First-principles data

crystal	case	functional	result
CH3C adsorbed on the Si-terminated (10-11) surface of hexagonal MoSi2	-	rev-vdW-DF2	shortest adsorbate-to-substrate C–Si bond distance 1.92 Å; shortest adsorbate-to-substrate C–Mo bond distance 2.62 Å; adsorbate C–C bond length 1.53 Å; intramolecular C–H bond length of the adsorbed species 1.10 Å
CH2NCCH on the Ni/Si-terminated (111) surface of NiSi	-	rev-vdW-DF2	shortest adsorbate-to-substrate C–Si bond distance 1.89 Å; shortest adsorbate-to-substrate C–Ni bond distance 2.21 Å; shortest adsorbate-to-substrate N–Si bond distance 1.84 Å; intramolecular C–H bond length of the adsorbed species 1.10 Å; adsorbate C–C bond length 1.41 Å; longest carbon-nitrogen bond length in the adsorbate 1.46 Å
CH3C(CH)OH adsorbed on Si-terminated NiSi2(111)	-	rev-vdW-DF2	shortest adsorbate-to-substrate C–Si bond distance 1.84 Å; longest carbon-hydrogen bond length in the adsorbate 1.10 Å; longest C-C bond length in the adsorbate 1.50 Å; intramolecular C–O bond length of the adsorbed species 1.35 Å; intramolecular O–H bond length of the adsorbed species 0.99 Å
CH3CHCH3(ads) on TiSi2(021) (C49 structure, Si termination, a < c < b)	-	rev-vdW-DF2	shortest adsorbate-to-substrate C–Si bond distance 1.95 Å; adsorbate C–C bond length 1.53 Å
CH2 adsorbed on bare CoSi2(111), ending in a Si-Co-Si trilayer	coverage 0.91 per nm², intact	vdW-DF2	shortest C(adsorbate)-Si(surface) bond length 1.83 Å